Computed values

MgCN2 (space group R-3m), (11-20) surface, 9.8 Å film / SCAN / calculated energy gap 4.10 eV
RaRhF6 (space group R-3m), (11-20) surface, 11.4 Å film / PBEsol / vacuum work function 6.89 eV